LAK on r²SCAN geometries predicts that an O atom (bonded to 4 Zn; 3.18 Å from the defect) at interstitial H (charge -1; as a hydroxyl; nearest metals Ga at 2.4 Å, Zn at 2.4 Å, Zn at 2.5 Å, Zn at 2.6 Å and Zn at 2.7 Å) in amorphous Ga-Zn-O with Ga:Zn = 1:2 (remark: such values missed their lab check; a learned potential made the glass; metals trap two of the electrons, and in HSE06 such forms are almost never as stable as charge +1) has a C_Q (e²qQ/h) of ¹⁷O of 2.58 MHz.

RPBE predicts that Cu segregated to the coincidence interface between Rh(111) and Ti(0001) (areal solute density 1/1.00 nm⁻², commensurate 16:13 surface cells, θ = 13.9°, ε(Ti) = 1.6%, 1.6%) (remark: the same calculation in r2SCAN missed its lab check; an idealized interface, with no sites tried inside the Ti; a lower structure may exist; the conductor would break within itself first) has a ΔW_sep per solute atom (Rice-Wang), solute on the Ti fracture surface, negative for embrittlement of -0.07 eV.

DFT (r2SCAN) gives diffusion of interstitial Fe in hexagonal GeO2 (path: the lowest for long-range travel along one line, charge +3) (remark: the supercell may bias an open shell's anisotropy; not checked against measurements) a strain derivative of the migration barrier for biaxial strain in the (001) plane (tensile positive) of -45 meV/%, a minimum strain derivative of the migration barrier over orientations, uniaxial stress along [100] (tensile strain positive) of -38 meV/% and a largest (most positive) strain coefficient of the migration energy among orientations, under uniaxial tension along [100] of 23 meV/%.

DFT (r2SCAN) gives TaTiN2 (I41/amd, #141) a bulk modulus B (uniform strain, no internal relaxation) of 323 GPa.

PBEsol on rescaled r²SCAN geometries (VASP) gives O on Si's site at the double Shockley stacking fault (6,2) on (0001) in SiC (P63mc, #186) (4H host, Zhdanov sequence running toward the Si-terminated surface, 0 charge state, energy zero at its bulk hexagonal site) (remark: not checked against measurements) a relative energy of the site in a cubic-stacked layer 0.9 Å from the fault centre towards the anion-terminated face of -0.001 eV and a site energy ΔE in a cubic stacking environment, 1.6 Å from the centre of the planar defect towards the cation-terminated face of -0.002 eV.

RPBE//r²SCAN+rVV10 predicts that the reaction Zr* + NMe3(g) → Zr(NMe3)* at a top Zr atom (originally bonded to 6 F; already out on the surface, 6.4 Å from its lattice site) on fluorinated (-111) facet of m-ZrO2 carrying 18.0 F per square nanometre (on a reconstructed surface, cell area 1.33 nm²) (remark: not checked against measurements; the surface has many rebuilt forms, and lower ones may exist; the surface is metastable, as it has a lower form) has a ΔE of ligand uptake of -0.27 eV.

LAK on r²SCAN geometries predicts that F-43m BP with [Ge_B] = 2.7×10²¹ cm⁻³ (6.25% of B sites) (periodic charge-neutral doping, pristine r2SCAN lattice constants, SOC not included) (remark: the same calculation in HSE06 missed its lab check) has an electron optical effective mass of 0.445 m₀ and an unscreened plasma frequency of 2.88 eV.

HSE06 on r²SCAN geometries predicts that a metal with a share of the trapped electrons at interstitial H (charge -1; with two electrons trapped on metals) in amorphous In-Ga-Zn oxide (In:Ga:Zn = 1:1:4) (remark: such values missed their lab check; a learned potential made the glass; most sites may ionize in a larger cell; some sites aren't minima in HSE06; some sites include a lasting rearrangement of the glass; most sites are probably less stable than at charge +1) has an arithmetic mean of the unsigned ⁷¹Ga quadrupole couplings C_Q (eQV_zz/h) at 5 such gallium sites of 24.2 MHz, a minimum absolute ⁷¹Ga quadrupolar coupling constant C_Q among 5 sites where that atom is Ga of 11.8 MHz, a largest absolute ⁷¹Ga NQCC (C_Q) across 5 sites where that atom is Ga of 37.8 MHz and a 1σ width of the distribution of ⁷¹Ga quadrupolar coupling magnitudes C_Q over 5 sites where that atom is gallium of 10.1 MHz.

DFT-PBEsol predicts that the band of the rock of CH3 bonded to N (the lower in wavenumber of 2 such; 3 modes per cell) at the reacting site after the step SiMe3(NMe2) → SiMe3* + NMe2* on pristine InP(110) (slab model with a cell area of 1.5 nm²) (remark: not checked against measurements; the product may have lower forms; rough, from few k-points) has a total in-plane IR intensity per cell (both components added) of 21 km/mol.

r²SCAN+rVV10//rev-vdW-DF2 predicts that the reaction CH2CHCCCHCHC* + O* → CHCHCCCHCHC* + OH* on Ir(100) (remark: the same calculation in rev-vdW-DF2 missed its lab check) has an E_act vs. separately adsorbed reactants of 1.16 eV.

rev-vdW-DF2 predicts that the reaction Cu(hfac)(vtms)* → Cu(vtms)* + hfac* on Al/Cu-terminated η2-CuAl(001) (axes b < c < a) (hfac: hexafluoroacetylacetonate, vtms: vinyltrimethylsilane, SiC5H12) (remark: this method missed its lab check; it probably has a faster way to split) has an activation barrier relative to the adsorbed reactant of 0.30 eV and a TS energy vs. gas-phase reactant of -3.38 eV.

r²SCAN+rVV10 predicts that a shorted metal-ferroelectric-metal structure of Pca2_1 Hf0.5Zr0.5O2(001) with Mo(110) as top and bottom electrodes (8 cation planes thick, ordered alloy, bcc Mo strained to fit the film, abrupt single-domain model, polarization counted from cubic fluorite, with W in place of the metal of the electrode's first plane at its top interface, polarized toward the top interface, at the interface that the polarization points toward) (remark: not checked against measurements) has a number of contacts per unit area between film O and electrode W atoms of 8.8 per nm², a shortest distance from a film oxygen atom to an electrode tungsten atom of 2.02 Å, a mean interfacial bond length between film O and electrode W of 2.09 Å, a number of contacts per unit area between film Zr and electrode W atoms of 15.1 per nm², a shortest distance from a film zirconium atom to an electrode tungsten atom of 2.82 Å and a mean interfacial bond length between film Zr and electrode W of 3.26 Å.

hybrid DFT (HSE06) predicts that the O_N–Ge_Al pair in AlN (charge -1, spin 1/2, about C1 symmetry, nucleus: N with 4 Al at 1.88 to 1.90 Å, 3.47 Å from the atom with the most spin) (remark: this charge is never the stable one) has an a_iso(¹⁴N) of 17.7 MHz, a dipolar hyperfine coupling T of ¹⁴N (A∥ = A_iso + 2T) of 1.46 MHz, a quadrupolar coupling constant CQ for nitrogen-14 of 0.16 MHz, an EFG asymmetry parameter η of 0.20, a site spin magnetisation (Voronoi-cell integration) of 0.038 electrons and a s-projected spin magnetization within the atom's PAW sphere of 0.006 electrons.

r²SCAN molecular dynamics gives the recoil ejection of F from the surface of H-terminated Si(111) (one H per surface Si) after addition of 5.2 HF per nm² (single recoil event of 8.741 eV, outermost F knocked outward at 0° to the surface normal, 1 F-Si bond to the substrate, 1.15 nm² supercell at 0 K) an E⊥(F) at t = 5.89 fs of 7.22 eV, an E⊥(F) at t = 12.63 fs of 5.05 eV, an E⊥(F) at t = 20.68 fs of 3.30 eV, an E⊥(F) at t = 29.68 fs of 2.17 eV, an E⊥(F) at t = 41.68 fs of 1.44 eV and an E⊥(F) at t = 55.18 fs of 1.04 eV.

PBEsol on HSE06 geometries gives the Sc_Mg–B_Mg pair in MgO (charge -1, spin 1/2, about Cs symmetry, nucleus: Mg with 6 O at 2.05 to 2.12 Å, 3.31 Å from the atom with the most spin) (remark: the isotropic part lacks core polarization) an isotropic HFCC of magnesium-25 of -5.21 MHz and a b(²⁵Mg) = (A∥ − a)/2 of -0.26 MHz.

DFT (r2SCAN) predicts that an In atom (bonded to 6 O; 3.81 Å from the defect) at an O vacancy (charge +2; the missing O was bonded to 4 In; nearest metals In at 2.2 Å, In at 2.4 Å, In at 2.5 Å, In at 2.5 Å and In at 3.0 Å) in amorphous indium gallium zinc oxide with an atomic ratio of In:Ga:Zn = 3:2:1 (remark: such values missed their lab check, which had only other elements; a learned potential made the glass; the sign means little, as η is near 1) has a ¹¹⁵In NQCC (C_Q) of 128 MHz and an EFG asymmetry parameter η of 0.97.